First-principles data

Crystal	Case	Functional	Remark	Isotropic hf interaction constant a of ⁶⁹Ga [MHz]	⁶⁹Ga anisotropic hyperfine parameter b (A∥ = a + 2b) [MHz]
alpha-gallium(III) nitride	pair made of a Ga vacancy and an In-for-Ga substitution, charge 0, spin 3/2, about Cs symmetry, nucleus: Ga with 4 N at 1.93 to 1.94 Å, 1.94 Å from the atom with the most spin	DD-PBE0 on HSE06 geometries	the isotropic part lacks core polarization	-30.7	1.08